{"compound": "indium gallium oxide (amorphous, 2 In per 1 Ga)", "system": "O atom (bonded to 1 In and 2 Ga; 3.28 Å from the defect) at an O vacancy (charge 0; the missing O was bonded to 2 In and 1 Ga; nearest metals In at 1.5 Å, In at 1.8 Å, Ga at 1.9 Å, Ga at 3.5 Å and In at 3.6 Å)", "method": "HSE06 on r2SCAN geometries", "remark": "such values missed their lab check; a learned potential made the glass", "quadrupole coupling C_Q of ¹⁷O [MHz]": 5.65}
{"compound": "amorphous InGaZnO4 (a-InGaZnO4)", "system": "O atom (bonded to 1 In and 3 Ga; 2.63 Å from the defect) at an O vacancy holding two H (charge +2; as one H on metal and a hydroxyl; the missing O was bonded to 2 In, 1 Ga and 1 Zn; nearest metals In at 2.0 Å, Zn at 2.1 Å, Ga at 2.3 Å, In at 2.8 Å and Zn at 3.2 Å)", "method": "r²SCAN", "remark": "not checked against measurements; a learned potential made the glass; without the cell's charged background, about 0.2 eV higher per unit of positive charge; with the core hole its sign may differ", "initial-state O 1s binding-energy shift (relative to its element's mean in the defect-free film) [eV]": 0.46, "initial-state O 1s binding-energy shift (relative to the same atom without the defect) [eV]": 0.12}
{"compound": "clean m-HfO2(001)", "system": "surface Hf atom (bonded to 6 O, and to O of the adsorbate; 1.1 Å below the adsorbate-free surface's top heavy atom) beside reacted acetylacetone (enol) (split into C5H7O2 (on Hf) and H (on O)), coverage 0.95 per nm²", "method": "PBEsol ΔSCF on r2SCAN+rVV10 geometries", "remark": "its lab check passed, but had no case like this; the surface is metastable, as it has a lower form; its calibration, in a metal, may not carry over; other products may be lower; less sure for a transition metal in a compound", "core-level Hf 4f7/2 binding energy (from the vacuum level of the adsorbate-free surface, calibrated to one measured line) [eV]": 21.72}
{"compound": "Ti(SH)3⁺ + SH + 2e⁻ channel in electron ionization of gas-phase Ti(SH)4", "method": "PBE0-D3(BJ)//ωB97X-D3(BJ)", "remark": "not checked against measurements", "thermochemical threshold energy at 0 K [eV]": 10.83}
{"compound": "α-cristobalite SiO2(101) with 4.9 single silanols per nm²", "system": "reaction O-H* + HfCl4 → O-HfCl3* + HCl, 1.63 nm² cell, gas at 10 Pa", "method": "transition-state theory on r2SCAN+rVV10", "remark": "not checked against measurements", "Arrhenius activation energy of desorption of the gaseous product (250 °C) [eV]": 0.28, "log10 of the prefactor of desorption of the gaseous product in s⁻¹ (250 °C)": 15.6, "log10 of the rate constant of desorption of the gaseous product in s⁻¹ (250 °C)": 12.9}
{"compound": "gallium zinc oxide (amorphous, 5 Ga per 1 Zn)", "system": "Ga atom (bonded to 5 O at 1.89 to 2.16 Å), defect-free, quenched sample 2", "method": "LAK on r2SCAN geometries", "remark": "such values missed their lab check; a learned potential made the glass", "quadrupole coupling C_Q of ⁷¹Ga [MHz]": -11.6}
{"compound": "isolated neutral Kr–Hg diatomic system", "system": "lowest electronic state found, head-on collision, by centre-of-mass energy", "method": "scalar-relativistic ωB97M-V", "remark": "not checked against measurements", "distance of closest approach (at 1000 eV) [Å]": 0.713, "distance of closest approach (at 3000 eV) [Å]": 0.519}
{"compound": "amorphous In-Zn oxide (In:Zn = 1:5)", "system": "H that isn't a hydroxyl's at interstitial H (charge 0; with a neutral H atom or a hole on O)", "method": "r²SCAN", "remark": "a learned potential made the glass; such forms are almost never the stable ones; some sites aren't minima in HSE06; some sites ionize in HSE06", "isotropic ¹H hyperfine coupling (mean over 10 sites) [MHz]": 607, "isotropic ¹H hyperfine coupling (lowest of 10 sites) [MHz]": 258, "isotropic ¹H hyperfine coupling (highest of 10 sites) [MHz]": 908, "scatter (1σ) of the isotropic ¹H hyperfine coupling (over 10 sites) [MHz]": 185}
{"compound": "dissociation of adsorbed HF into F* and H* on Rh(111) at a F precoverage of 13.9 nm⁻²", "system": "1.01 nm² cell", "method": "optB88-vdW//rev-vdW-DF2", "remark": "the same calculation in rev-vdW-DF2 missed its lab check on clean surfaces' barriers; an adsorbed atom has sunk below the surface; the products may have a lower form, or attract; the top lies below the separated reactants or products", "reverse activation barrier from the separately adsorbed products [eV]": -0.11}
{"compound": "the reaction SiCl3CH3* → SiCl2CH3* + Cl* on Si-terminated hexagonal MoSi2(10-11)", "method": "rev-vdW-DF2", "remark": "not checked against measurements", "reaction energy (each species adsorbed separately) [eV]": -0.68}
{"compound": "non-polar orthorhombic (Pbcn) HfO2 with uncompensated vacancies on 1.56% of the O sites", "system": "clamped to the polar phase's (001) plane at -2% biaxial strain, in its own lowest orientation, Hf32O63 cell", "method": "r²SCAN", "remark": "not checked against measurements", "shortest edge of the pseudocubic cell [Å]": 4.929, "middle edge of the pseudocubic cell [Å]": 5.140, "longest edge of the pseudocubic cell [Å]": 5.737}
{"compound": "MoI adsorbed on Mo(110) precovered with 8.0 O per nm²", "system": "1.12 nm² cell", "method": "RPBE//rev-vdW-DF2", "remark": "the same calculation in rev-vdW-DF2 missed its lab check on clean surfaces; the layer rearranges into a higher form than its reference, and a lower one may exist; an adsorbed state may be short-lived", "change in adsorption energy from the clean surface (positive if weaker) [eV]": 0.99}
{"compound": "bare Cu(111) surface", "system": "reaction MoF6 → MoF5* + F*, 0.88 nm² cell, gas at 10 Pa", "method": "transition-state theory on optB88-vdW//r2SCAN+rVV10", "remark": "r2SCAN+rVV10 missed its lab check on sticking probabilities", "Arrhenius activation energy of the reaction from the adsorbed state (250 °C) [eV]": 1.19, "log10 of the rate constant of the reaction from the adsorbed state in s⁻¹ (250 °C)": 0.6, "log10 of the reverse rate constant in s⁻¹ (250 °C)": 10.7, "log10 of the forward rate per site in s⁻¹, ignoring the reverse reaction (250 °C)": -1.5}
{"compound": "wurtzite AlN with 16.7% In on the cation sublattice", "system": "(0001) film at +3% biaxial strain, one quasi-random Al40In8N48 cell, lowest unconstrained path found for polarization reversal in 48 formula units", "method": "r2SCAN+rVV10", "remark": "not checked against measurements", "switching barrier [meV per formula unit]": 79.9}
{"compound": "gallium zinc oxide (amorphous, 1 Ga per 1 Zn)", "system": "O atom (bonded to 2 Ga and 1 Zn; 3.25 Å from the defect) at interstitial H (charge -1; as a hydroxyl; nearest metals Zn at 2.3 Å, Ga at 2.3 Å, Ga at 2.5 Å, Ga at 3.2 Å and Zn at 3.3 Å)", "method": "r²SCAN", "remark": "not checked against measurements; a learned potential made the glass; it may ionize in a larger cell; metals trap two of the electrons, and in HSE06 such forms are almost never as stable as charge +1; includes a lasting rearrangement of the glass; without the cell's charged background, about 0.2 eV higher per unit of positive charge; with the core hole its sign may differ", "initial-state O 1s binding-energy shift (relative to its element's mean in the defect-free film) [eV]": -0.35, "initial-state O 1s binding-energy shift (relative to the same atom without the defect) [eV]": -0.13}
{"compound": "gas-phase reaction SiH3(OAc) → SiH3 + OAc", "method": "ωB97M(2)//PBE0-D3(BJ)", "remark": "not checked against measurements", "bond dissociation enthalpy at 298 K [kJ/mol]": 479.5}
{"compound": "La_Hf–V_O complex at the head-to-tail 90° (011) domain wall in orthorhombic Pca21 Hf0.5Zr0.5O2", "system": "a twin that exchanges b and c, by the operation (a,c,b), cations ordered in planes that alternate along a, charge +1, defect at (0, 0, 0) and (0.25, -0.25, -0.25) of the non-polar parent's cell, 3-fold O site, one defect per 75 Å² of wall", "method": "r2SCAN on r2SCAN+rVV10 geometries", "remark": "not checked against measurements; the periodic cell distorts the wall's potential step; the wall slides freely from some places; uncorrected for its images' field, which can attract the wall", "binding energy to the wall (positive if they attract) [eV]": 0.569}
{"compound": "reactant complex (RC) of the oxidative addition CuCl(g) + H2O(g) → CuH(OH)Cl(g)", "system": "singlet", "method": "ωB97M-V//ωB97X-D3(BJ)", "remark": "not checked against measurements", "enthalpy at 298 K relative to the separated reactants [kJ/mol]": -105.5}
{"compound": "amorphous As2Se3", "system": "reaction As-Se + H2O → As-OH + H-Se of one molecule with one As-Se bond, at one 2.52 Å bond picked for a low transition state, with the attacked As bonded to 3 Se, and the leaving Se to 2 As at an angle of 87° to the bond, in the product", "method": "r2SCAN+rVV10", "remark": "a learned potential made the glass", "distance from the attacked As to the leaving Se [Å]": 3.13, "distance from the attacked As to the molecule's O [Å]": 1.79, "distance from the molecule's O to the transferred H [Å]": 4.46, "distance from the leaving Se to the transferred H [Å]": 1.49}
{"compound": "Si28B24N54C8H10 model of amorphous SiBCN with 8 at.% hydrogen", "system": "one CO molecule, at one cell's bottleneck, in a ring of 7 Si, 2 B and 9 N atoms, centred 1.65 Å from the nearest atom of the undisturbed glass, closest contact C to H 1.93 Å", "method": "r2SCAN+rVV10", "remark": "the glass is a bond-switching model; for the intact gas, which may also react with the glass", "length of the hop over the barrier [Å]": 6.6, "largest net move of an atom of the glass in the hop over the barrier [Å]": 0.2, "barrier of that single hop from its shallower side (at coarser settings) [eV]": 0.89, "barrier of that single hop from its deeper side (at coarser settings) [eV]": 0.93}
{"compound": "hexagonal Co", "space_group": "P63/mmc", "system": "N trapped at a vacancy, ferromagnetic, vacancies in equilibrium, under 1 bar each of NH3 and H2, if no compound forms", "method": "PBEsol on rescaled RPBE geometries", "remark": "not checked against measurements", "log10 of the solubility in N atoms per host atom (100 °C)": -33.4, "log10 of the solubility in N atoms per host atom (400 °C)": -17.6, "log10 of the solubility in N atoms per host atom (800 °C)": -10.1}
{"compound": "indium zinc oxide (amorphous, 2 In per 1 Zn)", "system": "O atom (bonded to 3 In and 1 Zn; 3.89 Å from the defect) at interstitial H (charge -1; as a hydroxyl; nearest metals In at 2.3 Å, Zn at 2.3 Å, In at 2.4 Å, In at 2.5 Å and In at 2.9 Å)", "method": "HSE06 on r2SCAN geometries", "remark": "such values missed their lab check; a learned potential made the glass; it may ionize in a larger cell; metals trap two of the electrons, and in HSE06 such forms are almost never as stable as charge +1; includes a lasting rearrangement of the glass", "quadrupole coupling C_Q of ¹⁷O [MHz]": 2.70}
{"compound": "hydroxylated α-Al2O3(0001) (15.3 bridging OH/nm²)", "system": "band of the bend of OH bonded to two Al (the 3rd highest in wavenumber of 3 such; 2 modes per cell) at the reacting site before the step O-H* + O-HfCl3* → (O)2HfCl2* + HCl (earlier: HfCl4 binds at O-H and loses Cl as HCl), 1.4 nm² cell", "method": "r2SCAN+rVV10", "remark": "such values missed their lab check in r2SCAN+rVV10; less sure, as it couples to atoms that were held", "harmonic wavenumber (intensity-weighted mean) [cm-1]": 789}
{"compound": "amorphous In-Ga-Zn-O (In:Ga:Zn = 10:1:1)", "system": "Zn atom (bonded to 4 O; 3.53 Å from the defect) at interstitial H (charge -1; as H on metal; nearest metals In at 1.9 Å, In at 1.9 Å, In at 2.4 Å, Zn at 2.7 Å and In at 3.0 Å)", "method": "HSE06 on r2SCAN geometries", "remark": "such values missed their lab check; a learned potential made the glass; usually not the lowest form at this charge; the sign means little, as η is near 1", "quadrupole coupling C_Q of ⁶⁷Zn [MHz]": 22.9}
{"compound": "isolated neutral V–Rb diatomic system", "system": "lowest electronic state found, head-on collision, by centre-of-mass energy", "method": "scalar-relativistic MP2", "remark": "not checked against measurements", "distance of closest approach (at 10 eV) [Å]": 1.623, "distance of closest approach (at 30 eV) [Å]": 1.344, "distance of closest approach (at 100 eV) [Å]": 1.054, "distance of closest approach (at 300 eV) [Å]": 0.809, "distance of closest approach (at 1000 eV) [Å]": 0.565, "distance of closest approach (at 3000 eV) [Å]": 0.3898}
{"compound": "c-BN", "system": "Cu interstitial (Cu_i), charge -1, no free-carrier scattering, 1e20 defects/cm³, 300 K, relaxation-time approximation", "method": "PBEsol (partly with r2SCAN force constants) + T-matrix and Boltzmann transport", "remark": "the same calculation in r2SCAN missed its lab check on dopants that give free carriers; the defect's scattering is probably a little low; from a small supercell, whose images affect the defect strongly", "phonon frequency (below which 50% of the heat is carried) [THz]": 9.6, "phonon mean free path (below which 50% of the heat is carried) [nm]": 80}
{"compound": "dangling bond on a silicon atom with two Si and one O nearest neighbors, in the vicinity of the interface of the Si(001)/SiO2/HfO2 stack", "system": "0.6 Å into the Si from interface 1, the upper (001) face of Si against SiO2, total charge +1, reaction: Si-H + H in a bond of the channel → bare Si + H2", "method": "r2SCAN + transition-state theory with a kT/h prefactor", "remark": "one path at one site in one model; the same calculation in HSE06 missed its lab check", "log10 of the zero-point-corrected reverse rate per second (at 125 °C)": 3.9, "log10 of the zero-point-corrected reverse rate per second (at 400 °C)": 7.8}
{"compound": "Ru at the Σ11 (113)[1-10] symmetric tilt grain boundary in fcc Ir", "system": "one solute atom per 0.86 nm²", "method": "RPBE", "remark": "only its sign in r2SCAN was checked against measurements", "Rice-Wang change in the work of separation per solute atom (negative if embrittling) (solute at its most stable site on either fracture surface) [eV]": -0.04}
{"compound": "[Hg(SO4)(H2O)5] in water", "system": "octahedral, singlet, ligand bound by 1 sulfuryl O; ligand, in any protonation state: sulfate", "method": "ωB97M-V/SMD//B3LYP-D4 with no outer waters", "intrinsic atomic orbital charge on Hg [e]": 1.51, "intrinsic atomic orbital charge on the SO4 ligand [e]": -1.69, "mean intrinsic atomic orbital charge per water ligand [e]": 0.04, "intrinsic atomic orbital charge on the most positive H [e]": 0.435}
{"compound": "carbon-doped oxide (SiCOH) with two CH3 for every three Si (amorphous Si27C18O45H54 model)", "system": "reaction Si-CH3 + H2S → Si-SH + CH4 of one molecule with one Si-CH3 bond, at one 1.84 Å bond picked as typical, with the attacked Si bonded to 3 O and 1 C, and the leaving C to 3 H and 1 Si at angles of 111°, 111° and 111° to the bond", "method": "rev-vdW-DF2 on r2SCAN+rVV10 geometries", "remark": "not checked against measurements; the glass is a bond-switching model", "energy of the molecule beside the bond before it reacts (relative to the free gas and the empty glass) [eV]": -0.04}
{"compound": "clean TiN(100) surface", "system": "C atom (bonded to H, O and C, and to Ti of the surface) of intact adsorbed butanal, coverage 0.86 per nm²", "method": "r2SCAN on r2SCAN+rVV10 geometries", "Bader charge of C (ground state) [e]": 0.20, "Bader charge of C (with the core hole, counting its charge) [e]": -0.57, "adsorbate's gain of Bader electrons with the core hole (which overstates the charge transfer)": 0.60}
{"compound": "α-PbO2-structured TiO2 with 1 Y_Ti and 1 Ta_Ti substitutions in 8 formula units", "system": "lowest arrangement found, stress-free", "method": "GGA-PBEsol", "remark": "the same calculation in r2SCAN+rVV10 missed its lab check; the α-PbO2-type cell is partly reconstructed; these methods wrongly put other TiO2 phases below rutile; the α-PbO2-type cell's phonons weren't tested", "energy relative to the rutile phase [meV per formula unit]": -79.7}